1. GdYScSbO7 (Imma): r2SCAN rms displacement u_rms of O along [100] at T = 298 K 0.080 angstrom, √⟨u_b²⟩ of O at 298 K 0.076 angstrom, √⟨u_c²⟩ of O at 298 K 0.076 angstrom
2. BiRuSe (P2₁/c, #14): r2SCAN rms displacement u_rms of Bi along [100] at T = 298 K 0.067 angstrom, √⟨u_b²⟩ of Bi at 298 K 0.065 angstrom, √⟨u_c²⟩ of Bi at 298 K 0.067 angstrom, rms displacement u_rms of Ru along [100] at T = 298 K 0.058 angstrom, √⟨u_b²⟩ of Ru at 298 K 0.058 angstrom, √⟨u_c²⟩ of Ru at 298 K 0.058 angstrom